Simulation summary

Within DFT-PBE, a neutral vacancy on the F sublattice (V$_{F}$) in trigonal Rb$_2$SnF$_6$ (space group P-3) (27-atom cell) is found to have an avg. 1NN radial relaxation around the defect (+ outward, − inward) of -0.115 angstrom and a maximum host-atom displacement of 0.272 angstrom.
The (010) surface of PtPdSi2 (space group Pmc21) (6.1 Å film) was studied in DFT-PBE, where its workfunction equals 4.89 eV.
monoclinic HfSn$_2$S$_2$Se$_4$ (space group Cm) was studied in AM05 (remark: doubtful: it includes the strain energy of another functional's geometry), where its E$_{form}$ equals -0.71 eV atom⁻¹.
scheelite LaNbO$_4$(0 0 1) surface (11.7 Å film) was studied in DFT-PBE, where its electron affinity χ equals 3.01 eV.
cubic Ni$_3$Ag (space group Pm-3m) was studied in DFT-PBEsol, where its bulk modulus K equals 189 GPa.
Within DFT-PBE, tetragonal Li$_2$ZnCdP$_2$ (space group P-4m2) is found to have a G$_{VRH}$ of 42.47 GPa, a modulus of elasticity (Hill average) of 102.6 GPa, an elastic constant C$_{11}$ of 117.0 GPa and an elastic constant C$_{12}$ of 26.23 GPa.
Within vdW-DF-C09, tetragonal In$_2$Te$_5$ (space group I4/m) is found to have an effective mass of electrons of 0.33 mₑ.
rhombohedral NaLiClBr (space group R3m) was studied in AM05, where its calculated max. energy gap near E$_F$ equals 4.513 eV and its calculated gap between the highest occupied and lowest unoccupied levels equals 4.513 eV.
A slab cut parallel to the (100) plane of NaZnSb (about 11 Å thick) was studied in WC, where its workfunction equals 3.54 eV.
Within SevenNet-0 (machine-learned potential), CuGaSeS (space group P4/mmm) is found to have a ΔE$_{mix}$ vs. P4/mmm CuGaSe$_2$ and P4/mmm CuGaS$_2$ of -4.871 meV per atom.
In the lab, HfN (Fm-3m) shows a formation enthalpy of -88.2 kcal/mol, or -1.91 eV/atom (B1, 298 K). Within MACE-MPA-0 (machine-learned potential), rocksalt HfN (space group Fm-3m) is found to have an E$_{form}$ of -1.82 eV atom⁻¹.
Within DFT-PBEsol, a slab cut parallel to the (11-20) plane of ZrWC$_2$ (about 9 Å thick (on the ordered crystal's own axes), with Ti for the outermost W) is found to have a workfunction of 3.25 eV.
Within DFT (LDA), tetragonal ScInN$_2$(1 1 0) surface (space group P4/mmm) (4.6 Å film) is found to have an electron affinity χ of 4.11 eV.
Within DFT-r2SCAN, orthorhombic Fe$_2$CoNi(1 0 0) surface (space group Imm2) (6.2 Å film) is found to have a workfunction of 4.17 eV.
Within revTPSS, tetragonal LiAlO$_2$(0 0 1) surface (space group P4$_1$2$_1$2) (4.7 Å film) is found to have a calculated direct gap E$_g$,dir of 3.704 eV.
Within DFT-PBEsol, tetragonal Au$_4$NI(1 0 0) surface (space group I-4m2) (10.8 Å film) is found to have a density of states N(E) averaged over approximately E$_F$ ± 0.2 eV of 0.141 states/eV per atom.
Within DFT (LDA), monoclinic Ta$_3$NbAs$_4$P$_4$ (space group Cm) (remark: doubtful: it includes the strain energy of another functional's geometry) is found to have a ΔE$_{mix}$ vs. Cm NbAsP and Cm TaAsP of 3.632 meV per atom.
Within DFT-PBEsol, monoclinic RuCoSi$_2$(1 0 0) surface (space group P2$_1$) (9.1 Å film) is found to have an average nearest-neighbor distance ⟨d$_{NN}$⟩ of 2.298 angstrom, a film thickness (nucleus to nucleus) of 7.934 angstrom and a minimum interatomic distance of 2.279 angstrom.
Al substituting for Zn in ZnSb2O4 (space group P42/mbc) (1 in 4) was studied in r2SCAN+rVV10 (remark: doubtful), where its total spin moment per cell equals 0.278 Bohr magnetons and its largest local magnetic moment (spin contribution) equals 0.006 Bohr magnetons.
A neutral Ti self-interstitial (Ti$_{i}$) in trigonal TiMoC (space group P3m1) (27-atom cell, from the pure elements) was studied in DFT-PBE (remark: doubtful: it includes the strain energy of another functional's geometry), where its formation energy equals 6.23 eV.
Within DFT (LDA), tetragonal MgPd$_5$P (space group P4/mmm) (remark: doubtful) is found to have a density of states N(E) averaged over approximately E$_F$ ± 0.4 eV of 0.327 states/eV per atom.
The (110) surface of B2 MnPd (space group Pm-3m) (13.0 Å film) was studied in DFT-PBEsol (remark: not the ground state), where its E$_{surf}$ equals 1.56 J/m².
Within DFT-PBE, hexagonal LiBaPdH$_3$ (space group P6$_3$/mmc) is found to have a hole effective mass m$_h$* harmonically averaged over directions of 0.475 mₑ, a G$_{VRH}$ of 16.63 GPa, a modulus of elasticity (Hill average) of 43.66 GPa, an elastic constant C$_{11}$ of 72.43 GPa, an elastic constant C$_{12}$ of 36.23 GPa and an elastic constant C$_{13}$ of 7.77 GPa.
Within DFT-PBEsol, monoclinic InAlSe$_3$ (space group Cc) is found to have a G$_{VRH}$ of 16.17 GPa, a modulus of elasticity (Hill average) of 40.37 GPa, a highest Gamma-point phonon wavenumber of the calculated cell of 397.6 cm⁻¹, a Poisson's ratio (Hill) of 0.248, an isotropic aggregate V$_P$ of 3.202 km/s and a polycrystalline transverse sound velocity of 1.853 km/s.
Within DFT-r2SCAN, an isolated sheet of In$_4$Se$_3$S (remark: doubtful) is found to have an electron affinity χ of 4.27 eV.
Within DFT-PBEsol, a slab cut parallel to the (0001) plane of Cu (about 8 Å thick, with Ru for the outermost Cu) is found to have a workfunction of 5.65 eV.
hexagonal Na$_6$SbBi(11-20) surface (space group P-6m2) (13.6 Å film) was studied in PBE+D3, where its electron affinity χ equals 3.04 eV.
Within PET-MAD-S 1.6 (machine-learned potential), a Zn-on-Al substitution (Zn$_{Al}$) in rhombohedral ScAlAs$_2$ (space group R-3m) (1 in 7) is found to have an energy of substitution of 0.90 eV.
A Ge-on-In substitution (Ge$_{In}$) (site 3 of 3) in trigonal PtHgIn (space group P3m1) (1 in 12) was studied in DFT-PBEsol, where its energy of substitution equals 0.32 eV.
Within PET-OMat-S+D3(BJ) (machine-learned potential), a Ga-on-B substitution (Ga$_{B}$) in wurtzite BP (1 in 18) is found to have an energy of substitution of 1.93 eV.
rhombohedral Mg$_2$HgZn$_2$Te$_5$ (space group R3m) was studied in DFT-PBE, where its hole effective mass m$_h$* harmonically averaged over directions equals 0.198 mₑ, its G$_{VRH}$ equals 14.89 GPa, its modulus of elasticity (Hill average) equals 39.39 GPa, its elastic constant C$_{11}$ equals 60.22 GPa and its elastic constant C$_{12}$ equals 26.20 GPa.
Within DFT-PBE, bcc Au(0 0 1) surface (14.9 Å film) is found to have an average nearest-neighbor distance ⟨d$_{NN}$⟩ of 2.845 angstrom, a film thickness (nucleus to nucleus) of 13.10 angstrom and a minimum interatomic distance of 2.821 angstrom.